Relaxed structures from a DFT study of a Si vacancy near the interface of Si4O5N2 on Si(001)

They can include metastable forms and reference structures, such as a clean host or a free molecule. Learned potentials proposed many of the starting structures, and made any amorphous part.

A periodic cell (H6N22O54Si153), relaxed in r2SCAN:
235
Lattice="11.5491 0 0 0 11.5491 0 -0.5436 -0.5228 28.8671" pbc="T T T"
O 10.917 7.28 0.117
O 3.318 11.332 0.335
O 0.416 11.363 0.318
Si 9.315 3.835 0.542
Si 10.319 11.416 0.514
O 5.169 6.04 0.606
Si 4.961 11.258 0.634
Si 2.207 3.578 0.676
Si 4.592 7.551 0.665
Si 5.195 3.294 0.828
Si 9.485 7.448 0.977
Si 2.294 7.608 1.038
Si 1.865 11.367 1.141
Si 9.582 1.796 1.819
O 5.575 8.091 1.848
Si 5.493 5.244 2.046
Si 1.824 5.543 2.049
Si 9.577 9.575 1.969
Si 5.501 1.471 2.145
Si 9.412 5.517 2.207
Si 1.865 1.843 2.258
Si 5.557 9.68 2.304
Si 1.847 9.444 2.409
Si 7.603 1.736 3.281
Si 11.374 1.873 3.429
Si 7.424 5.61 3.416
Si 11.424 5.572 3.435
Si 7.641 9.666 3.411
Si 3.684 5.573 3.535
Si 11.361 9.468 3.533
Si 3.726 1.738 3.662
Si 3.721 9.589 3.774
Si 7.526 7.617 4.718
Si 11.383 -0.085 4.809
Si 7.606 -0.047 4.849
Si 7.525 3.668 4.757
Si 11.38 7.51 4.827
Si 11.404 3.721 4.875
Si 3.731 7.53 4.903
Si 3.735 3.701 4.955
Si 3.676 -0.079 5.1
Si 9.502 -0.083 6.228
Si 9.446 3.726 6.186
Si 1.759 7.549 6.206
Si 9.435 7.549 6.153
Si 5.676 7.574 6.216
Si 1.688 -0.092 6.288
Si 5.694 -0.088 6.287
Si 1.769 3.705 6.264
Si 5.686 3.696 6.263
Si 9.477 9.49 7.535
Si 9.489 1.827 7.603
Si 1.769 5.652 7.609
Si 5.687 5.655 7.602
Si 9.453 5.656 7.567
Si 1.729 9.487 7.562
Si 5.659 9.497 7.597
Si 1.741 1.809 7.652
Si 5.676 1.81 7.681
Si -0.167 9.495 8.941
Si 3.671 9.513 8.895
Si -0.165 1.823 9.012
Si 3.689 1.813 8.975
Si 7.615 1.805 9.032
Si -0.168 5.668 8.965
Si 3.721 5.671 8.951
Si 7.584 5.666 8.996
Si 7.59 9.491 8.957
Si -0.147 -0.141 10.336
Si 3.693 -0.138 10.289
Si 3.659 3.746 10.333
Si -0.143 7.609 10.336
Si 3.677 7.627 10.301
Si 7.624 -0.162 10.364
Si -0.168 3.751 10.352
Si 7.594 3.753 10.366
Si 7.606 7.597 10.361
Si 5.629 -0.152 11.621
Si 5.612 3.721 11.638
Si 5.617 7.667 11.632
Si 1.793 -0.115 11.688
Si 1.728 3.816 11.745
Si 1.771 7.595 11.726
Si 9.546 -0.203 11.789
Si 9.504 3.769 11.763
Si 9.535 7.593 11.755
Si 5.509 5.702 12.882
Si 1.751 1.831 13.032
Si 5.606 1.755 12.964
Si 9.448 1.784 13.05
Si 9.62 5.702 13.134
Si 1.87 9.536 13.091
Si 5.738 9.561 13.078
Si 1.596 5.728 13.187
Si 9.64 9.434 13.261
Si 7.492 5.789 14.046
Si 3.709 1.836 14.349
Si 3.642 5.737 14.323
Si 7.481 1.71 14.37
Si -0.182 1.802 14.395
Si 3.829 9.513 14.436
Si 7.634 9.601 14.547
Si 0.115 9.367 14.666
Si -0.255 5.913 15.019
Si 7.284 3.845 15.255
Si 7.458 7.53 15.618
Si 3.776 -0.056 15.748
Si 3.657 3.791 15.688
Si -0.163 -0.126 15.783
Si 3.641 7.59 15.803
Si 11.188 3.624 15.888
Si 7.633 -0.024 16.053
Si 1.233 7.639 16.235
Si 9.465 6.827 16.621
Si 8.96 3.722 16.773
Si 5.606 4.451 16.807
Si 1.785 0.139 16.971
H 1.827 1.755 16.96
Si 1.718 3.429 16.969
Si 5.664 6.817 16.966
Si 5.573 -0.036 17.278
Si 9.69 -0.057 17.445
N 9.073 5.284 17.438
O 8.202 2.608 17.769
O 1.124 8.083 17.85
O 5.307 10.088 18.106
O 6.004 3.93 18.346
N 9.792 7.505 18.263
O 9.562 10.145 18.343
N 5.595 1.302 18.455
O 6.162 6.937 18.533
O 10.199 1.072 18.555
Si 6.822 2.556 18.63
O 2.029 3.612 18.553
Si 9.611 5.917 18.892
Si 1.822 -0.067 19.327
O 3.292 8.636 19.29
Si 9.415 8.833 19.276
O 11.009 5.264 19.398
Si 1.662 8.38 19.358
Si 4.364 9.861 19.43
N 3.524 -0.169 19.607
Si 4.507 1.24 19.824
N 1.013 1.443 19.939
Si 7.097 7.053 19.854
N 7.809 8.641 19.878
N 1.117 9.978 19.911
Si 10.829 1.26 20.051
O 7.322 2.323 20.142
Si 1.909 2.981 20.06
N 8.436 5.924 20.107
O 1.243 7.059 20.302
N 3.457 2.455 20.609
O 10.381 8.935 20.644
O 7.503 -0.33 20.723
Si 0.381 5.663 20.676
O 5.38 9.58 20.662
O 10.57 -0.076 20.917
O 10.128 2.442 20.91
O 1.305 4.287 20.91
Si 6.991 9.694 20.943
H 6.147 6.893 20.954
Si -0.119 10.117 21.107
Si 7.013 1.14 21.234
N 5.334 1.069 21.375
Si 8.994 5.635 21.699
N 10.745 5.875 21.958
H 2.874 0.46 22.111
Si 3.855 1.547 22.106
O 8.615 4.137 22.186
Si 9.223 2.646 22.265
O 7.982 1.599 22.445
O 8.081 6.666 22.549
O 7.288 9.23 22.484
O 0.584 10.282 22.583
Si 7.209 7.812 23.273
O 5.621 7.432 23.352
O 10.127 2.464 23.581
O 3.922 2.017 23.662
H 1.317 4.812 23.662
Si 10.956 6.17 23.658
O 10.774 7.757 24.004
Si 1.006 10.843 24.089
H 7.044 4.403 24.296
N 0.852 5.474 24.269
O 3.22 8.089 24.328
O 2.497 -0.092 24.371
O 9.646 5.543 24.411
O 0.019 0.508 24.484
Si 4.701 7.515 24.682
Si 3.562 1.01 24.934
Si 10.505 1.641 24.917
N 7.823 7.765 24.878
N 7.1 4.959 25.138
N 0.871 9.462 25.087
Si 8.379 6.095 25.272
Si 10.894 8.74 25.3
O 4.905 0.25 25.425
O 4.595 6.028 25.363
O 9.783 9.902 25.428
Si 2.189 8.49 25.537
O 9.241 0.911 25.621
N 5.371 8.625 25.814
Si 1.342 5.535 25.931
O -0.449 2.715 25.96
Si 7.055 8.837 26.012
N 7.276 10.56 26.021
O 3.027 1.927 26.154
Si 5.731 5.144 26.152
O 1.817 7.057 26.207
Si 8.909 11.006 26.253
O 2.467 4.447 26.355
Si 5.933 -0.08 26.657
O 10.89 7.879 26.662
O 2.947 9.368 26.653
N 5.094 3.673 26.783
N 8.862 6.154 26.901
Si 3.399 3.284 27.008
N -0.006 5.227 26.964
Si 4.447 9.105 27.172
O 6.488 1.305 27.297
Si -0.384 3.583 27.321
O 6.293 6.031 27.402
Si 10.454 6.488 27.382
O 7.462 8.378 27.524
O 9.239 10.991 27.845
Si 6.072 2.757 27.928
Si 7.631 6.792 27.922
N 5.098 10.541 27.882
O 0.709 2.846 28.243
O 9.852 3.546 28.229
O 4.386 7.895 28.224
O 7.415 3.454 28.498
H 1.216 7.323 28.553
N 3.189 3.007 28.729

A periodic cell (H6N22O54Si153, charge -2), relaxed in r2SCAN:
235
Lattice="11.5491 0 0 0 11.5491 0 -0.5436 -0.5228 28.8671" pbc="T T T"
O 10.93 7.279 0.121
O 3.329 11.32 0.331
O 0.426 11.35 0.307
Si 9.323 3.832 0.548
Si 10.329 11.409 0.512
O 5.173 6.028 0.597
Si 4.974 11.255 0.628
Si 2.208 3.568 0.662
Si 4.602 7.542 0.656
Si 5.196 3.286 0.821
Si 9.498 7.445 0.983
Si 2.306 7.591 1.032
Si 1.875 11.354 1.135
Si 9.598 1.788 1.815
O 5.6 8.08 1.826
Si 5.5 5.234 2.041
Si 1.833 5.528 2.044
Si 9.595 9.568 1.972
Si 5.514 1.463 2.135
Si 1.875 1.832 2.245
Si 9.421 5.511 2.212
Si 5.577 9.668 2.291
Si 1.859 9.428 2.399
Si 7.618 1.721 3.273
Si 11.39 1.858 3.425
Si 7.433 5.594 3.417
Si 11.438 5.558 3.438
Si 7.658 9.648 3.405
Si 3.694 5.557 3.529
Si 11.38 9.452 3.533
Si 3.737 1.722 3.65
Si 3.738 9.568 3.757
Si 7.544 7.6 4.718
Si 7.629 -0.067 4.836
Si 7.542 3.647 4.756
Si 11.399 7.495 4.832
Si 11.409 11.448 4.803
Si 3.752 3.681 4.945
Si 11.424 3.703 4.875
Si 3.748 7.513 4.897
Si 3.696 11.448 5.08
Si 9.525 -0.103 6.215
Si 9.466 3.702 6.186
Si 1.782 7.532 6.21
Si 9.454 7.532 6.158
Si 5.692 7.55 6.211
Si 1.717 -0.114 6.28
Si 1.793 3.681 6.263
Si 5.699 3.664 6.258
Si 5.715 11.428 6.262
Si 9.498 9.479 7.534
Si 1.78 1.78 7.648
Si 9.519 1.797 7.597
Si 1.798 5.628 7.608
Si 5.708 5.626 7.593
Si 9.475 5.631 7.567
Si 1.758 9.472 7.564
Si 5.677 9.475 7.587
Si 5.701 1.762 7.657
Si -0.14 9.482 8.939
Si 3.701 9.49 8.902
Si 7.603 9.485 8.948
Si -0.128 1.78 9.002
Si 3.735 1.75 8.97
Si 7.634 1.764 9.008
Si -0.141 5.637 8.961
Si 3.751 5.634 8.952
Si 7.602 5.635 8.991
Si 3.712 -0.182 10.33
Si -0.117 3.703 10.334
Si 3.74 3.683 10.307
Si 7.618 3.702 10.342
Si -0.112 7.589 10.319
Si 3.716 7.597 10.297
Si 7.621 7.585 10.334
Si -0.113 -0.167 10.356
Si 7.624 -0.175 10.373
Si 5.657 7.669 11.631
Si 1.811 -0.198 11.749
Si 5.645 -0.149 11.675
Si 1.818 3.681 11.685
Si 5.671 3.708 11.659
Si 9.534 3.691 11.714
Si 1.804 7.562 11.709
Si 9.549 7.596 11.715
Si 9.553 11.326 11.775
Si 5.613 5.715 12.884
Si 5.591 1.772 13.034
Si 1.802 5.6 13.033
Si 9.655 5.653 13.007
Si 9.478 1.744 13.064
Si 1.773 1.758 13.08
Si 5.725 9.543 13.113
Si 1.857 9.442 13.174
Si 9.648 9.421 13.243
Si 7.604 5.792 14.074
Si 3.762 5.768 14.33
Si -0.175 1.676 14.444
Si 7.508 1.721 14.389
Si 3.692 1.887 14.459
Si -0.042 5.589 14.513
Si 3.837 9.452 14.511
Si 7.657 9.589 14.543
Si 0.044 9.185 14.709
Si 7.29 3.858 15.279
Si 7.695 7.533 15.656
Si -0.156 -0.277 15.81
Si 3.763 -0.076 15.76
Si -0.29 3.564 15.823
Si 3.531 3.912 15.765
Si 3.664 7.539 15.894
Si 7.646 -0.031 16.06
Si 0.545 7.253 16.357
Si 9.038 3.831 16.721
Si 5.579 4.479 16.781
Si 9.753 7.048 16.808
Si 5.773 6.842 16.886
Si 1.774 0.23 16.967
H 1.788 1.727 16.985
Si 1.532 4.486 17.061
Si 5.57 -0.03 17.274
N 9.237 5.399 17.383
Si 9.688 -0.097 17.48
O 8.273 2.749 17.789
O 1.046 8.102 17.805
O 5.312 10.118 18.156
O 6.008 3.962 18.33
N 5.618 1.336 18.426
O 1.948 3.724 18.507
O 6.191 6.973 18.495
N 9.738 7.547 18.515
O 9.457 10.165 18.46
O 10.182 1.063 18.566
Si 6.86 2.606 18.593
Si 9.557 5.91 18.944
Si 1.784 -0.029 19.278
Si 1.582 8.407 19.294
O 3.22 8.687 19.284
Si 9.343 8.886 19.447
Si 4.304 9.897 19.433
O 10.934 5.224 19.468
N 3.495 -0.118 19.6
Si 4.488 1.295 19.767
N 0.996 1.504 19.923
Si 7.041 7.035 19.862
N 1.054 10.016 19.899
Si 10.828 1.315 20.044
Si 1.881 3.058 19.974
N 7.738 8.625 20.015
O 7.341 2.319 20.113
N 8.343 5.849 20.125
O 1.176 7.092 20.291
N 3.438 2.523 20.543
Si 0.355 5.684 20.678
O 5.283 9.598 20.707
O 7.439 -0.338 20.773
O 10.303 9.04 20.808
O 10.096 2.498 20.895
O 1.298 4.33 20.928
H 6.059 6.835 20.932
O 10.584 0.017 20.979
Si 6.886 9.704 21.007
Si -0.128 10.192 21.131
Si 6.98 1.164 21.212
N 5.3 1.133 21.341
Si 8.958 5.627 21.703
Si 3.816 1.621 22.042
N 10.709 5.893 21.971
H 2.806 0.56 22.084
Si 9.199 2.65 22.252
O 8.594 4.147 22.256
O 7.948 1.617 22.434
O 8.071 6.687 22.56
O 7.177 9.26 22.565
O 0.603 10.331 22.606
Si 7.181 7.811 23.285
O 5.607 7.372 23.375
O 3.917 2.051 23.627
O 10.116 2.432 23.564
H 1.337 4.87 23.628
Si 10.94 6.18 23.653
O 10.772 7.767 24.022
Si 1.02 10.868 24.098
H 7.048 4.413 24.308
N 0.842 5.481 24.265
O 3.216 8.084 24.337
O 2.519 -0.082 24.368
O 9.649 5.555 24.442
O 0.042 0.525 24.545
Si 4.691 7.504 24.695
Si 3.579 1.041 24.893
Si 10.497 1.647 24.913
N 7.812 7.767 24.89
N 0.875 9.479 25.096
N 7.1 4.967 25.153
Si 8.376 6.107 25.282
Si 10.9 8.753 25.304
O 4.921 0.282 25.405
O 4.583 6.031 25.406
O 9.783 9.909 25.43
Si 2.183 8.495 25.539
O 9.237 0.917 25.629
N 5.366 8.631 25.811
Si 1.338 5.54 25.92
O -0.48 2.741 25.952
Si 7.05 8.841 26.016
N 7.275 10.563 26.023
O 3.039 1.943 26.129
Si 5.735 5.149 26.169
O 1.811 7.062 26.209
Si 8.908 11.01 26.253
O 2.465 4.456 26.358
Si 5.931 -0.071 26.642
O 10.892 7.899 26.675
O 2.943 9.369 26.659
N 5.099 3.675 26.788
N 8.863 6.169 26.911
Si 3.402 3.288 26.997
N -0.006 5.238 26.961
Si 4.445 9.11 27.168
O 6.493 1.306 27.295
Si -0.387 3.596 27.314
O 6.301 6.03 27.422
Si 10.459 6.5 27.383
O 7.449 8.386 27.533
O 9.241 10.986 27.846
Si 6.077 2.756 27.929
Si 7.635 6.803 27.933
N 5.097 10.548 27.869
O 0.711 2.848 28.224
O 9.861 3.565 28.24
O 4.387 7.895 28.217
O 7.424 3.445 28.5
H 1.233 7.3 28.544
N 3.192 2.997 28.717

A periodic cell (H6N22O54Si153, charge -4), relaxed in r2SCAN:
235
Lattice="11.5491 0 0 0 11.5491 0 -0.5436 -0.5228 28.8671" pbc="T T T"
O 10.904 7.291 0.126
O 0.425 11.329 0.24
O 3.303 11.315 0.289
Si 10.332 11.415 0.507
Si 9.292 3.826 0.561
O 5.16 6.025 0.587
Si 4.575 7.533 0.645
Si 4.944 11.255 0.634
Si 2.201 3.568 0.666
Si 5.184 3.286 0.833
Si 9.471 7.45 1.002
Si 2.283 7.584 1.027
Si 1.853 11.348 1.107
Si 9.566 1.776 1.798
O 5.584 8.093 1.789
Si 5.481 5.229 2.04
Si 1.798 5.519 2.032
Si 9.564 9.585 1.963
Si 5.492 1.453 2.124
Si 1.84 1.827 2.218
Si 9.385 5.504 2.212
Si 5.558 9.671 2.284
Si 1.834 9.428 2.385
Si 7.59 1.724 3.243
Si 11.36 1.845 3.402
Si 7.401 5.597 3.419
Si 11.404 5.559 3.424
Si 7.634 9.641 3.398
Si 3.661 5.555 3.508
Si 11.352 9.449 3.524
Si 3.703 1.722 3.622
Si 3.712 9.56 3.742
Si 7.519 7.598 4.731
Si 7.602 -0.066 4.824
Si 7.496 3.641 4.753
Si 11.365 7.49 4.833
Si 11.379 11.442 4.803
Si 3.71 3.679 4.926
Si 11.386 3.696 4.858
Si 3.709 7.508 4.894
Si 3.666 11.444 5.058
Si 5.651 3.673 6.249
Si 9.428 3.695 6.175
Si 1.747 7.528 6.21
Si 5.655 7.547 6.206
Si 9.424 7.521 6.166
Si 5.676 11.42 6.244
Si 9.492 11.43 6.215
Si 1.753 3.679 6.25
Si 1.692 11.422 6.27
Si 9.464 9.465 7.531
Si 1.746 1.774 7.63
Si 5.642 1.76 7.627
Si 9.479 1.789 7.584
Si 1.758 5.62 7.6
Si 5.652 5.624 7.584
Si 9.447 5.619 7.56
Si 1.731 9.463 7.56
Si 5.636 9.473 7.573
Si 3.668 9.477 8.907
Si 7.562 9.464 8.935
Si 11.378 9.47 8.935
Si 7.569 1.75 8.966
Si -0.162 1.771 8.986
Si 3.69 1.751 8.965
Si 3.705 5.637 8.957
Si 7.556 5.628 8.97
Si 11.374 5.628 8.959
Si -0.144 -0.174 10.344
Si 3.681 -0.186 10.323
Si 7.587 -0.186 10.338
Si -0.153 3.692 10.328
Si 3.683 3.686 10.315
Si 7.545 3.678 10.297
Si -0.15 7.58 10.323
Si 3.668 7.588 10.315
Si 7.569 7.569 10.332
Si 5.609 7.64 11.646
Si 1.783 -0.207 11.738
Si 5.623 -0.186 11.651
Si 1.765 3.712 11.707
Si 5.62 3.703 11.653
Si 9.458 3.659 11.65
Si 1.76 7.558 11.727
Si 9.498 7.574 11.696
Si 9.509 11.316 11.741
Si 9.59 5.592 12.934
Si 5.532 5.691 12.922
Si 5.608 1.737 12.985
Si 9.449 1.732 13.03
Si 1.758 1.758 13.055
Si 1.691 5.626 13.094
Si 5.676 9.525 13.12
Si 1.816 9.444 13.177
Si 9.59 9.427 13.206
Si 7.564 5.79 14.045
Si -0.192 1.705 14.41
Si 7.501 1.714 14.382
Si 3.718 1.809 14.387
Si 3.668 5.778 14.386
Si -0.204 5.749 14.531
Si 3.792 9.397 14.535
Si 7.62 9.568 14.537
Si -0.032 9.193 14.664
Si 7.331 3.855 15.267
Si 11.218 3.641 15.739
Si 3.692 3.799 15.693
Si 7.713 7.514 15.65
Si -0.182 -0.253 15.79
Si 3.757 -0.103 15.771
Si 7.638 -0.037 16.047
Si 3.666 7.518 15.997
Si 0.557 7.5 16.372
Si 9.06 3.861 16.732
Si 9.8 7.091 16.719
Si 5.653 4.495 16.792
H 1.746 1.785 16.92
Si 1.705 3.522 16.9
Si 5.809 6.86 16.86
Si 1.76 0.143 16.974
Si 5.578 -0.018 17.277
N 9.285 5.431 17.362
Si 9.686 -0.059 17.47
O 8.306 2.78 17.809
O 1.031 8.296 17.895
O 5.334 10.145 18.19
N 5.637 1.361 18.432
O 6.04 3.98 18.355
O 1.977 3.682 18.516
O 6.21 6.995 18.485
N 9.735 7.599 18.474
O 9.461 10.229 18.483
O 10.213 1.103 18.559
Si 6.89 2.622 18.599
Si 9.592 5.972 18.907
Si 1.801 0.012 19.316
O 10.981 5.302 19.442
Si 1.603 8.487 19.369
O 3.244 8.73 19.369
Si 9.355 8.918 19.425
Si 4.33 9.935 19.466
N 3.515 -0.075 19.606
Si 4.516 1.328 19.775
Si 7.069 7.059 19.84
Si 10.828 1.349 20.045
N 1.005 1.533 19.951
Si 1.9 3.066 20.018
N 7.754 8.654 20.014
N 1.09 10.091 19.987
O 7.374 2.324 20.117
N 8.382 5.881 20.102
O 1.204 7.146 20.338
N 3.457 2.545 20.574
Si 0.374 5.735 20.677
O 5.307 9.649 20.742
O 7.473 -0.319 20.798
O 10.316 9.077 20.795
O 10.113 2.543 20.894
O 1.323 4.37 20.909
H 6.093 6.85 20.915
O 10.564 0.063 20.99
Si 6.915 9.722 21.022
Si 7.008 1.181 21.222
Si -0.144 10.242 21.16
N 5.329 1.16 21.346
Si 8.973 5.654 21.684
N 10.723 5.91 21.968
H 2.848 0.547 22.085
Si 3.843 1.622 22.058
O 8.604 4.175 22.246
Si 9.216 2.683 22.255
O 7.967 1.648 22.445
O 8.08 6.707 22.542
O 7.201 9.273 22.577
O 0.546 10.375 22.648
Si 7.188 7.818 23.286
O 5.61 7.389 23.363
O 3.927 2.053 23.637
O 10.136 2.446 23.559
H 1.321 4.86 23.643
Si 10.939 6.19 23.657
O 10.776 7.777 24.021
Si 1.001 10.892 24.134
H 7.051 4.415 24.297
N 0.835 5.487 24.27
O 3.21 8.084 24.325
O 2.507 -0.066 24.363
O 9.642 5.566 24.431
O 0.044 0.557 24.599
Si 4.69 7.507 24.687
Si 3.573 1.045 24.906
Si 10.477 1.671 24.93
N 7.811 7.767 24.888
N 7.096 4.97 25.14
N 0.868 9.488 25.105
Si 8.371 6.108 25.287
Si 10.891 8.762 25.309
O 4.907 0.273 25.405
O 4.583 6.027 25.378
O 9.777 9.924 25.414
Si 2.181 8.502 25.533
O 9.207 0.923 25.604
N 5.36 8.628 25.804
Si 1.329 5.547 25.931
O 11.015 2.779 25.962
Si 7.042 8.84 26.015
N 7.263 10.561 26.012
O 3.022 1.954 26.121
Si 5.728 5.144 26.16
O 1.802 7.073 26.199
Si 8.894 11.017 26.25
O 2.463 4.466 26.346
O 2.946 9.385 26.634
Si 5.919 -0.078 26.651
O 10.874 7.907 26.674
N 5.09 3.674 26.775
N 8.856 6.17 26.91
Si 3.393 3.295 27.005
N -0.014 5.254 26.968
Si 4.439 9.104 27.168
O 6.477 1.305 27.28
Si -0.399 3.613 27.34
O 6.294 6.039 27.399
Si 10.446 6.51 27.396
O 7.443 8.384 27.526
O 9.232 10.995 27.831
Si 6.065 2.754 27.934
Si 7.626 6.801 27.942
N 5.089 10.537 27.868
O 0.735 2.86 28.187
O 4.351 7.868 28.183
O 9.87 3.582 28.282
O 7.434 3.447 28.438
H 1.212 7.311 28.539
N 3.189 3.001 28.709

A periodic cell (H6N22O54Si153, charge -4), relaxed in r2SCAN:
235
Lattice="11.5491 0 0 0 11.5491 0 -0.5436 -0.5228 28.8671" pbc="T T T"
O 10.912 7.28 0.117
O 0.438 11.328 0.246
O 3.312 11.314 0.294
Si 9.3 3.818 0.548
Si 10.344 11.408 0.513
O 5.168 6.028 0.591
Si 4.953 11.257 0.635
Si 2.204 3.572 0.672
Si 4.585 7.537 0.65
Si 5.182 3.286 0.833
Si 9.483 7.447 0.999
Si 2.295 7.588 1.037
Si 1.864 11.35 1.115
Si 9.581 1.774 1.798
O 5.597 8.096 1.792
Si 5.493 5.228 2.04
Si 1.816 5.523 2.042
Si 9.585 9.579 1.969
Si 5.504 1.455 2.126
Si 1.856 1.83 2.226
Si 9.406 5.498 2.204
Si 5.577 9.675 2.286
Si 1.854 9.433 2.398
Si 7.606 1.727 3.243
Si 11.374 1.848 3.404
Si 7.421 5.596 3.414
Si 11.419 5.563 3.427
Si 7.654 9.64 3.4
Si 3.681 5.56 3.517
Si 11.371 9.451 3.533
Si 3.721 1.725 3.628
Si 3.737 9.569 3.752
Si 7.542 7.598 4.731
Si 7.627 -0.062 4.824
Si 7.517 3.644 4.754
Si 11.383 7.493 4.841
Si 11.402 11.448 4.807
Si 3.732 3.682 4.935
Si 11.405 3.7 4.86
Si 3.732 7.514 4.902
Si 3.696 11.453 5.073
Si 9.516 -0.11 6.216
Si 9.449 3.701 6.178
Si 1.769 7.535 6.216
Si 9.444 7.53 6.174
Si 5.682 7.553 6.213
Si 1.773 3.684 6.255
Si 5.678 3.677 6.258
Si 1.715 11.429 6.277
Si 5.713 11.431 6.258
Si 9.487 9.479 7.534
Si 1.772 1.782 7.638
Si 5.688 1.77 7.648
Si 9.509 1.797 7.588
Si 1.782 5.626 7.604
Si 5.682 5.629 7.59
Si 9.473 5.625 7.564
Si 1.753 9.471 7.566
Si 5.666 9.479 7.583
Si -0.15 9.483 8.94
Si 3.694 9.487 8.909
Si 7.593 9.486 8.947
Si -0.139 1.778 8.994
Si 3.724 1.751 8.965
Si 7.622 1.77 8.998
Si -0.151 5.635 8.963
Si 3.733 5.64 8.957
Si 7.588 5.638 8.979
Si 3.699 -0.18 10.332
Si -0.12 3.701 10.336
Si 3.729 3.684 10.308
Si 7.607 3.707 10.336
Si -0.123 7.589 10.323
Si 3.701 7.595 10.309
Si 7.61 7.583 10.332
Si -0.126 -0.164 10.357
Si 7.609 -0.17 10.366
Si 5.648 7.666 11.632
Si 1.798 -0.194 11.747
Si 5.634 -0.146 11.67
Si 1.81 3.678 11.689
Si 5.661 3.709 11.657
Si 9.525 3.692 11.712
Si 1.79 7.564 11.714
Si 9.537 7.597 11.714
Si 9.536 11.334 11.768
Si 5.604 5.713 12.886
Si 5.579 1.772 13.029
Si 1.796 5.6 13.037
Si 9.646 5.654 13.011
Si 9.463 1.746 13.064
Si 1.764 1.757 13.085
Si 5.714 9.546 13.109
Si 1.846 9.447 13.17
Si 9.628 9.427 13.233
Si 7.595 5.79 14.079
Si 3.756 5.766 14.338
Si -0.189 1.684 14.445
Si 7.494 1.725 14.391
Si 3.686 1.885 14.459
Si -0.047 5.59 14.521
Si 3.826 9.451 14.509
Si 7.641 9.589 14.543
Si 0.027 9.204 14.698
Si 7.28 3.858 15.288
Si 7.673 7.534 15.659
Si -0.171 -0.268 15.813
Si 3.752 -0.077 15.759
Si -0.291 3.566 15.835
Si 3.519 3.903 15.769
Si 3.648 7.541 15.896
Si 7.633 -0.031 16.058
Si 0.509 7.3 16.327
Si 9.034 3.835 16.72
Si 5.565 4.481 16.783
Si 9.73 7.062 16.802
Si 5.753 6.842 16.882
Si 1.762 0.232 16.968
H 1.776 1.727 17.007
Si 1.534 4.49 17.07
Si 5.559 -0.03 17.27
N 9.228 5.407 17.381
Si 9.673 -0.095 17.477
O 8.268 2.761 17.805
O 1.019 8.119 17.804
O 5.303 10.122 18.165
O 5.994 3.964 18.34
N 5.608 1.336 18.431
O 1.951 3.703 18.514
O 6.17 6.978 18.498
N 9.728 7.551 18.52
O 9.444 10.172 18.471
O 10.168 1.063 18.573
Si 6.849 2.61 18.594
Si 9.547 5.913 18.938
Si 1.77 -0.029 19.276
Si 1.563 8.41 19.288
O 3.203 8.689 19.288
Si 9.33 8.888 19.448
Si 4.291 9.897 19.434
O 10.92 5.221 19.47
N 3.481 -0.118 19.605
Si 4.477 1.293 19.767
N 0.983 1.499 19.936
Si 7.029 7.033 19.857
N 1.04 10.018 19.904
Si 10.815 1.314 20.047
Si 1.871 3.051 19.979
N 7.725 8.625 20.016
O 7.327 2.319 20.118
N 8.332 5.848 20.121
O 1.162 7.091 20.288
N 3.427 2.518 20.553
Si 0.342 5.683 20.676
O 5.268 9.596 20.711
O 7.427 -0.341 20.776
O 10.289 9.042 20.814
O 10.084 2.497 20.899
O 1.286 4.329 20.93
H 6.051 6.832 20.932
O 10.566 0.017 20.985
Si 6.872 9.701 21.008
Si -0.142 10.193 21.134
Si 6.968 1.161 21.212
N 5.29 1.126 21.343
Si 8.945 5.628 21.7
Si 3.805 1.61 22.045
N 10.696 5.893 21.969
H 2.801 0.545 22.084
Si 9.186 2.65 22.255
O 8.58 4.146 22.253
O 7.935 1.616 22.435
O 8.057 6.691 22.55
O 7.164 9.259 22.566
O 0.59 10.335 22.606
Si 7.168 7.809 23.287
O 5.593 7.372 23.369
O 3.905 2.044 23.625
O 10.102 2.429 23.565
H 1.305 4.85 23.631
Si 10.925 6.18 23.654
O 10.761 7.768 24.014
Si 1.007 10.868 24.102
H 7.041 4.408 24.305
N 0.826 5.48 24.261
O 3.203 8.078 24.327
O 2.506 -0.083 24.363
O 9.629 5.557 24.432
O 0.031 0.528 24.542
Si 4.68 7.502 24.694
Si 3.568 1.037 24.898
Si 10.484 1.648 24.92
N 7.799 7.766 24.886
N 7.085 4.969 25.144
N 0.862 9.475 25.089
Si 8.361 6.106 25.287
Si 10.885 8.752 25.303
O 4.909 0.273 25.398
O 4.573 6.026 25.395
O 9.771 9.911 25.417
Si 2.172 8.492 25.533
O 9.224 0.911 25.624
N 5.352 8.63 25.803
O 11.057 2.747 25.948
Si 1.323 5.535 25.921
Si 7.035 8.839 26.016
N 7.263 10.56 26.015
O 3.022 1.944 26.12
Si 5.722 5.143 26.168
O 1.796 7.06 26.196
O 2.456 4.452 26.338
Si 8.896 11.005 26.259
Si 5.917 -0.077 26.646
O 2.934 9.374 26.639
O 10.877 7.894 26.666
N 5.086 3.671 26.776
N 8.851 6.17 26.908
Si 3.39 3.287 27.001
N -0.022 5.237 26.955
Si 4.431 9.107 27.168
O 6.478 1.305 27.277
Si -0.396 3.593 27.324
O 6.293 6.036 27.406
Si 10.445 6.498 27.388
O 7.438 8.383 27.526
O 9.236 10.974 27.84
Si 6.061 2.752 27.936
Si 7.626 6.802 27.944
N 5.084 10.541 27.863
O 0.727 2.86 28.203
O 9.85 3.549 28.236
O 4.357 7.874 28.189
O 7.424 3.448 28.453
H 1.218 7.316 28.551
N 3.187 2.999 28.707
